Computed values

Q: What does GGA-PBEsol give for the band of the antisymmetric deformation of CH3 bonded to C (4 modes per cell) at the reacting site after the step O-H* + Hf(MeCp)2Me(OMe) → O-Hf(MeCp)2(OMe)* + CH4 on α-cristobalite SiO2(101) with 4.9 single silanols per nm² (1.6 nm² cell) (remark: not checked against measurements; the product may have lower forms)?
A: The infrared intensity per cell for polarization perpendicular to the surface is 9.5 km/mol.